Calculated properties

MnSnO4 (Pbcn)
functional: r2SCAN+rVV10
theoretical density: 6.31 g/cm³
cohesion energy: 4.99 eV atom⁻¹

Tb7As3Se6 (P-31m)
functional: r2SCAN+rVV10
theoretical density: 6.91 g/cm³
energy relative to the most stable decomposition products: 17 meV atom⁻¹

HfLaN2 (P63/mmc)
functional: r2SCAN
theoretical density: 9.80 g/cm³
energy relative to the most stable decomposition products: 159 meV atom⁻¹
cohesion energy: 6.59 eV atom⁻¹
DOS(EF): 0.34 per eV per atom

Sn2BaRb2O6 (I4/mmm)
functional: r2SCAN
theoretical density: 5.51 g/cm³
cohesion energy: 4.40 eV atom⁻¹

HgSr26O27 (Fm-3m), treated as non-magnetic
functional: r2SCAN
theoretical density: 5.25 g/cm³
cohesion energy: 5.17 eV atom⁻¹

chalcopyrite BeGeN2
functional: r2SCAN
theoretical density: 4.95 g/cm³
energy relative to the most stable decomposition products: -158 meV atom⁻¹
cohesion energy: 5.07 eV atom⁻¹

Ni23ReSi8 (P4/mmm)
functional: r2SCAN
theoretical density: 8.61 g/cm³
energy relative to the most stable decomposition products: 49 meV atom⁻¹
cohesion energy: 5.13 eV atom⁻¹
DOS(EF): 0.55 per eV per atom

Al23GdSi6O48 (Pm)
functional: r2SCAN
theoretical density: 3.74 g/cm³
energy relative to the most stable decomposition products: 100 meV atom⁻¹
cohesion energy: 6.38 eV atom⁻¹

SnSiO3 (P2/c)
functional: PBEsol
theoretical density: 4.40 g/cm³
energy relative to the most stable decomposition products: 25 meV atom⁻¹

In10Nb3Hf (Amm2)
functional: r2SCAN
theoretical density: 8.64 g/cm³
energy relative to the most stable decomposition products: 1 meV atom⁻¹
cohesion energy: 3.71 eV atom⁻¹
DOS(EF): 0.51 per eV per atom

Zr12CsGe12Sb8Te4 (Fmmm)
functional: r2SCAN+rVV10
theoretical density: 6.48 g/cm³
energy relative to the most stable decomposition products: 31 meV atom⁻¹
cohesion energy: 4.91 eV atom⁻¹
DOS(EF): 0.22 per eV per atom

TcTa7ZnCu7N16 (C2/m)
functional: r2SCAN
theoretical density: 8.81 g/cm³
energy relative to the most stable decomposition products: 151 meV atom⁻¹
cohesion energy: 5.82 eV atom⁻¹

La5O2NS4 (C2/m)
functional: r2SCAN
theoretical density: 5.41 g/cm³
energy relative to the most stable decomposition products: 3 meV atom⁻¹
cohesion energy: 6.30 eV atom⁻¹

CuPt6IrSi4 (P-42m)
functional: r2SCAN
theoretical density: 14.11 g/cm³
cohesion energy: 5.99 eV atom⁻¹
DOS(EF): 0.247 per eV per atom

HfScSi (P4/nmm)
functional: r2SCAN
theoretical density: 6.92 g/cm³
energy relative to the most stable decomposition products: 122 meV atom⁻¹
cohesion energy: 5.65 eV atom⁻¹
DOS(EF): 0.60 per eV per atom

Si2SeS3 (P42/nmc)
functional: r2SCAN+rVV10
theoretical density: 2.76 g/cm³
energy relative to the most stable decomposition products: 30 meV atom⁻¹
cohesion energy: 4.25 eV atom⁻¹

AlMgSbTe (Pmn21)
functional: r2SCAN+rVV10
theoretical density: 4.00 g/cm³
energy relative to the most stable decomposition products: 49 meV atom⁻¹
cohesion energy: 3.30 eV atom⁻¹

TaAu2AgTe4 (P-42m)
functional: r2SCAN+rVV10
theoretical density: 8.10 g/cm³
energy relative to the most stable decomposition products: 15 meV atom⁻¹
cohesion energy: 3.84 eV atom⁻¹

CdW2 (Cmme)
functional: r2SCAN
theoretical density: 15.46 g/cm³
cohesion energy: 5.43 eV atom⁻¹
DOS(EF): 0.272 per eV per atom

Ni9Mg2Ca (R-3m)
functional: r2SCAN
theoretical density: 6.54 g/cm³
energy relative to the most stable decomposition products: -2 meV atom⁻¹
cohesion energy: 4.07 eV atom⁻¹
DOS(EF): 0.75 per eV per atom

La2NiSi (Amm2)
functional: r2SCAN
theoretical density: 6.26 g/cm³
energy relative to the most stable decomposition products: 33 meV atom⁻¹
cohesion energy: 4.87 eV atom⁻¹
DOS(EF): 0.66 per eV per atom

GaMn4Se8 (F-43m)
functional: r2SCAN
theoretical density: 5.32 g/cm³
energy relative to the most stable decomposition products: 25 meV atom⁻¹
cohesion energy: 3.49 eV atom⁻¹
DOS(EF): 0.24 per eV per atom

Ga4PtCa (Cmcm)
functional: r2SCAN
theoretical density: 7.70 g/cm³
energy relative to the most stable decomposition products: 34 meV atom⁻¹
cohesion energy: 3.80 eV atom⁻¹
DOS(EF): 0.28 per eV per atom

Ta2CaF12 (R-3)
functional: r2SCAN+rVV10
theoretical density: 4.93 g/cm³
energy relative to the most stable decomposition products: 5 meV atom⁻¹
cohesion energy: 5.65 eV atom⁻¹

TaTiFeO6 (Fdd2)
functional: r2SCAN+U
theoretical density: 5.82 g/cm³
energy relative to the most stable decomposition products: 16 meV atom⁻¹

In14Cd9GeS32 (R3m)
functional: r2SCAN
theoretical density: 4.77 g/cm³
energy relative to the most stable decomposition products: 27 meV atom⁻¹
cohesion energy: 3.30 eV atom⁻¹

NiTiO3 (C2/m)
functional: r2SCAN
theoretical density: 4.61 g/cm³
energy relative to the most stable decomposition products: 90 meV atom⁻¹
cohesion energy: 5.96 eV atom⁻¹
measured: NiTiO3 (hexagonal, R-3): density = 5 g/cm³ (298 K)

MgO2H2 (Fd-3m)
functional: r2SCAN
theoretical density: 2.12 g/cm³
energy relative to the most stable decomposition products: 38 meV atom⁻¹
cohesion energy: 4.25 eV atom⁻¹
measured: MgO2H2 (P-3m1): cohesive energy = 2007 kJ/mol (standard enthalpy of atomisation); MgO2H2 (brucite, P-3m1): density = 2.39 g/cm³ (given as specific gravity)

PaSiSe (Immm)
functional: r2SCAN
theoretical density: 7.78 g/cm³
energy relative to the most stable decomposition products: 308 meV atom⁻¹
cohesion energy: 5.32 eV atom⁻¹
DOS(EF): 0.73 per eV per atom

Al2Pd2NiSi (P212121)
functional: r2SCAN
theoretical density: 7.32 g/cm³
energy relative to the most stable decomposition products: 78 meV atom⁻¹
cohesion energy: 4.82 eV atom⁻¹
DOS(EF): 0.25 per eV per atom

BaLaTi2N4 (P4/nmm)
functional: r2SCAN
theoretical density: 5.86 g/cm³
energy relative to the most stable decomposition products: 36 meV atom⁻¹
cohesion energy: 5.90 eV atom⁻¹
DOS(EF): 0.22 per eV per atom

TaZrS4 (P2/m)
functional: rev-vdW-DF2
theoretical density: 5.38 g/cm³
energy relative to the most stable decomposition products: 34 meV atom⁻¹
DOS(EF): 0.36 per eV per atom